Computed values

At the LDA level, half-Heusler VRuSb (compare: mixture) shows a DFT-LDA atomic volume of 17.37 Å³ per atom and an E_f (LDA) of -0.195 eV per atom.
At the LDA level, Mg4Ni (I4/m) (compare: mixture) shows a DFT-LDA atomic volume of 17.76 Å³ per atom and an E_f (LDA) of -0.071 eV per atom.